Computed values

the dissociation of TaF(OH) into Ta(OH) and F in the gas phase was studied in B2GP-PLYP-D3(BJ)//ωB97X-D3(BJ) (remark: not checked against measurements; a ground state's spin is unsure; spin-contaminated), where its BDE(0 K) equals 6.75 eV.
the gas-phase dissociation MoO(OEt) → Mo(OEt) + O was studied in r2SCAN-D4//ωB97X-D3(BJ) (remark: not checked against measurements), where its BDE(0 K) equals 6.79 eV.